First-principles data

We ran PET-OMat-S+D3(BJ) (machine-learned potential) on rhombohedral In3Ga2P3Sb2 [R3m, #160] (+2% uniaxial strain along [1-100]) and found that its volume per atom is 27 Å^3/atom.

When Ba2SrCaO4 [P2/m] is calculated with DFT (r2SCAN), the volume per atom is 18 Å^3/atom.

When orthorhombic ZnSbSe [Pmn21, #31] is calculated with DFT (r2SCAN), the volume per atom is 24 Å^3/atom.

We ran PET-OMAD-S (machine-learned potential) on monoclinic BaSrPb4Te6 [C2/m, #12] (-1.2% uniaxial strain along [010]) and found that its volume per atom is 35 Å^3/atom.